Simulation summary

Task: estimate the HSE06 hybrid DFT result for an adatom of W on free-standing monolayer WS2 (2H) under 2% biaxial compression (remark: the same atoms are lower as another defect; not checked against measurements).
Answer: binding energy of the free neutral atom to the sheet (positive if bound) 0.70 eV

Q: What does r²SCAN on r²SCAN+rVV10 geometries give for a C atom (in CHF2; bonded to H and 2 F, and to C of the surface) of reacted CF2 (turned into CHF2 (with H from the slab, on C)) on amorphous SiO2 with 4.1 Si-CH3 per nm² (coverage 0.69 per nm²) (remark: one small patch, and a learned potential made the glass; other products may be lower)?
A: The C Bader charge (ground state) is 1.13 e, the Bader charge of C with the core hole (hole charge included) is 0.20 e and the number of electrons gained by the adsorbate on core-hole formation from Bader analysis, which overestimates the charge transfer is 0.62.

Task: estimate the ωB97M-V/SMD//B3LYP-D4 result for the aqueous reaction of OH⁻ with the borosilicate glass model cluster Si(OH)3-OB(OH)3⁻ to break the Si-O bond (3 further explicit waters, etchant at 1 mol/L, an alternative to the lowest path found, associative path) (remark: this method missed its lab check; continuum solvation is poor at so high a charge).
Answer: maximum Gibbs energy rise from the reactants or any minimum to a later transition state at 25 °C 67.0 kJ mol⁻¹

Task: estimate the RPBE result for O diffusion along the coincidence interface of Cu(111) with Ta-terminated WC-type TaN(0001) (matched at 4:3 surface cells, rotated by 30°, TaN strained by -0.6% and -0.6%) (remark: the same calculation in r2SCAN missed its lab check; an idealized interface).
Answer: Ea along [-101], with any defect formation energy included 1.34 eV, Ea along [1-21], with any defect formation energy included 1.34 eV, activation energy difference relative to bulk diffusion, along the easiest direction 0.87 eV and lowest grain-boundary diffusion activation energy relative to bulk, including the segregation energy -1.85 eV

Q: What does r²SCAN+rVV10 give for AlMeCl2 adsorbed on Ru(0001), with a quarter layer of O in hcp hollows (2×2) (coverage 0.99 per nm², intact)?
A: The energy cost of deforming the surface to its adsorbed geometry is 0.36 eV, the deformation energy of the adsorbate is 0.84 eV, the interaction energy between the deformed adsorbate and the deformed surface is -3.69 eV and the nonlocal correlation contribution to the adsorption energy (dispersion) is -0.53 eV.

Q: What does rev-vdW-DF2 give for the reaction cyclo[CH(SiH2)CHCHCHCH]* → (Cp)* + SiH2* on Si-terminated ZrSi2(021) (axes c < a < b) (remark: not checked against measurements)?
A: The ΔE of reaction with adsorbates at infinite separation is -0.24 eV.

Task: estimate the r2SCAN meta-GGA result for B at the Σ3 (112)[1-10] symmetric tilt grain boundary in fcc Rh (substituting for Rh 0.5 Å from the boundary plane, one solute atom per 0.71 nm²) (remark: this method missed its lab check; the solute relaxes over 1 Å off that site).
Answer: ΔE_seg from a bulk Rh interstitial site (negative = attractive) 0.44 eV

Task: estimate the r²SCAN+rVV10 result for the reaction Al* + 3 F* + 2 pyridine(g) → Al vacancy + AlF3(py)2(g) (py = pyridine) at a top Al atom (originally bonded to 5 F) on 5-fold site of α-AlF3(01-12) (1.92 nm² cell) (remark: not checked against measurements).
Answer: overall reaction energy per atom removed 2.79 eV

Q: What does r²SCAN+rVV10 give for a substrate-free Hf0.5Zr0.5O2 film with a thickness of 8 cation layers, cut parallel to the (010) plane of the polar Pca21 crystal (polar axis c, Hf and Zr in alternate planes, bare) (remark: not checked against measurements)?
A: The mean cation Bader charge QB in cation layer 1 from the surface, averaged over the upper and lower faces is 2.57 e, the mean cation Bader charge QB in cation layer 2 from the surface, averaged over the upper and lower faces is 2.66 e, the mean cation Bader charge QB in cation layer 3 from the surface, averaged over the upper and lower faces is 2.67 e and the mean cation Bader charge QB in cation layer 4 from the surface, averaged over the upper and lower faces is 2.67 e.

Q: What does optB86b-vdW on r²SCAN geometries give for vacancy-mediated silicon diffusion in HfN (Fm-3m) (on N's site, paired with a vacancy of N, rich limits set by the pure elements or spontaneous vacancies, ignoring other compounds) (remark: the same calculation in r2SCAN missed its lab check; diffusion in real samples may be far faster)?
A: The Hf-rich activation energy for diffusion via equilibrium vacancies is 3.32 eV and the N-rich activation energy for diffusion via equilibrium vacancies is 4.98 eV.

Task: estimate the transition-state theory on r²SCAN+rVV10 result for the etch step HBr(g) → Br (on 1 Si) + H (on 1 N) (HBr splitting its H-Br bond, starting over Si and N) on clean (10-10) face of beta-Si3N4 (1.32 nm² cell) (remark: not checked against measurements).
Answer: log10 of the forward rate constant (s⁻¹) at 25 °C, starting from the adsorbed reactant 8.7, log10 of the forward rate constant (s⁻¹) at 250 °C, starting from the adsorbed reactant 10.3 and log10 of the forward rate constant (s⁻¹) at 600 °C, starting from the adsorbed reactant 11.1

Q: What does r2SCAN meta-GGA give for the nitrogen interstitial (N_i) in monoclinic HfO2 (net spin 1 μB at charge -2 and 0 μB at charge -3) (remark: one charge is never the lowest (negative U); the same atoms are lower as another defect; such energies were too low in their lab check)?
A: The vertical emission energy for radiative capture of an electron by the defect in charge state -2 is 0.51 eV and the vertical optical transition energy for electron ionization at q = -3 is 3.82 eV.

Q: What does rev-vdW-DF2 give for dicobalt hexacarbonyl tert-butylacetylene adsorbed on Mo(110), with half a layer of O in threefold hollows (2×1) (coverage 0.55 per nm², intact) (remark: at best metastable, as a reacted form is lower in r2SCAN+rVV10)?
A: The closest bonding distance of adsorbate C to surface Mo is 2.09 Å.

Q: What does r²SCAN+rVV10 give for tetragonal ZrO2:In,Ta (P42/nmc, 3.12% In and 3.12% Ta relative to all cations) (stress-free, one quasi-random Zr30InTaO64 cell) (remark: not checked against measurements)?
A: The VRH bulk modulus is 188 GPa and the shear modulus G (VRH) is 57 GPa.

Q: What does r²SCAN+rVV10 give for the reaction O-H* + Hf(NMe2)4 → O-Hf(NMe2)3* + HNMe2 (first ligand exchange) on hydroxylated β-Ga2O3(010), with 5.8 terminal OH and 5.8 bridging OH per nm² (1.37 nm² cell) (remark: this method missed its lab check on barriers; a barrierless path may exist; a lower path may exist; other bonds change too)?
A: The activation energy from the start of the reaction path is 0.17 eV, the TS energy vs. separated reactants is -1.74 eV, the reverse barrier from the adsorbed products is 0.88 eV and the max(Ej − Ei) over all states i and later states j of the reaction path, including the desorbed state is 0.96 eV.

Q: What does r²SCAN-D4//ωB97X-D3(BJ) give for the vapor-phase elimination of atomic Br from ReBr2 to give ReBr (remark: not checked against measurements; a ground state's spin is unsure)?
A: The BDE(0 K) is 4.16 eV.

Task: estimate the ωB97M-V/C-PCM//B3LYP-D4 result for acid hydrolysis of the In–N bond in the InN cluster model In(OH)2(H2O)-NH2 by aqueous H3O⁺ (3 further explicit waters, etchant at 1 mol/L, hydrolysis) (remark: this method missed its lab check; the change with temperature is unreliable; the metal has fewer neighbors than in many solids, so may react far more easily than its film; the metal may hold too few waters; ωB97M-V's barriers on metals are below measured ones).
Answer: log₁₀(k_TST/s⁻¹) per bond (80 °C, [etchant] = 1 M) 6.0 and log₁₀(k_TST/s⁻¹) per bond (160 °C, [etchant] = 1 M) 7.4

Q: What does r2SCAN meta-GGA give for interstitial molecular N2 in amorphous In-Ga-Zn-O with In:Ga:Zn of 5:1:3 (charge 0, as an N2 molecule, with N bonded to no metal, and N bonded to Zn at 2.40 Å) (remark: a learned potential made the glass)?
A: The r(N–N) is 1.098 Å, the highest harmonic vibrational frequency of the defect atoms (host fixed) is 2330 cm⁻¹ and the avg. Bader charge per atom of that N is -0.07 e.

Task: estimate the HSE06 on r²SCAN geometries result for a periodically ordered alloy containing 1 Ge_Si per 2 Si lattice sites in Si (Fd-3m) (neutral SiGe cell of symmetry F-43m, in tension along [111], other stresses relaxed) (remark: on a coarse k-mesh that may miss the band edges).
Answer: energy gap Eg at the strain where the r2SCAN stress is largest (top of the filled states to bottom of the empty states, vanishing if the solute adds free electrons or holes) 0.00 eV

Q: What does B2GP-PLYP-D3(BJ)//ωB97X-D3(BJ) give for the gas-phase dissociation BH2(OEt) → BH2 + OEt (remark: not checked against measurements; a structure keeps a stray imaginary mode)?
A: The BDE(0 K) is 5.95 eV.

Q: What does DFT (PBEsol) give for B on Cu's site in Cu (Fm-3m) (remark: not checked against measurements)?
A: The formation energy relative to the most stable B site is 0.12 eV.

Task: estimate the harmonic transition-state theory on RPBE//rev-vdW-DF2 result for *CH4 → *CH3 + *H on Al3Ti(110) (Al-terminated).
Answer: log₁₀ of the forward rate constant kf (s⁻¹) at 200 °C -7.2, log₁₀ of the forward rate constant kf (s⁻¹) at 300 °C -4.1, log₁₀ of the forward rate constant kf (s⁻¹) at 400 °C -1.8, log10 of the reverse rate coefficient in s⁻¹ per surface site at 300 °C, for unit coverages of the reacting species 3.3 and base-10 logarithm of the reactive sticking coefficient at 300 °C -17.1

Q: What does rev-vdW-DF2 give for *AlClF2 → *AlClF + *F on Al3Ta(110) (Al-terminated) (remark: this method puts whole depositions too far uphill)?
A: The ΔE of reaction with adsorbates at infinite separation is 0.79 eV.

Q: What does r²SCAN+rVV10//rev-vdW-DF2 give for the reaction Mo(N(CH3)2)* → Mo(CH3NCH2)* + H* on Si-terminated Mo5Si3(110) (remark: this method puts whole depositions too far uphill)?
A: The ΔE of reaction with adsorbates at infinite separation is 0.11 eV.